Calculated properties

Formula & Space group & Method & Result \\
\hline
Na2Mn3Cl8 & R-3m & HSE06 & computed least direct gap 4.97 eV \\
hexagonal Y5ScIn3 & P-62m & r²SCAN & electrons per atom (filled shells, In 5p) 2.6; band centre from the Fermi level (filled shells, In 5p) -1.65 eV \\